First-principles data

With PW6B95-D3(BJ)//ωB97X-D3(BJ), we obtain for the gas-phase oxidative addition Pt(acac)2 + N2H4 → Pt(acac)2(NH2)2 (acac: acetylacetonate) (remark: the same calculation in ωB97M-V missed its lab check on activation energies; spin-contaminated) an enthalpy of activation at 298 K (singlet pathway, from separated reactants) of 230.9 kJ/mol.
With harmonic transition-state theory on r2SCAN+rVV10//rev-vdW-DF2, we obtain for HCOOH* → HCO* + OH* on N(CH<sub>3</sub>)<sub>2</sub>-precovered Mo(110) (2.7 N(CH<sub>3</sub>)<sub>2</sub>/nm²) (1.12 nm² surface supercell) (remark: the same calculation in rev-vdW-DF2 missed its lab check on clean surfaces' barriers; any barrier to entering the layer is left out) a decadic logarithm of the reactive sticking coefficient at 300 °C in the absence of blocking by the layer of 0.0.
Calculations on a Zn atom (bonded to 4 O at 1.95 to 2.16 Å) in amorphous In-Ga-Zn oxide (In:Ga:Zn = 1:3:6) (defect-free, quenched sample 5) with DFT-r2SCAN (remark: such values missed their lab check; a learned potential made the glass) yield a ⁶⁷Zn quadrupolar coupling constant C_Q of 22.5 MHz and a η (EFG) of 0.45.
Calculations on C at the O position next to Ga at the Al position in alpha-Al<sub>2</sub>O<sub>3</sub> (charge +3, spin 1/2, about C1 symmetry, nucleus: O with 4 Al at 1.85 to 2.01 Å, 2.49 Å from the atom with the most spin) with DFT-HSE06 yield a p-projected spin magnetization within the atom's PAW sphere of 0.033 electrons.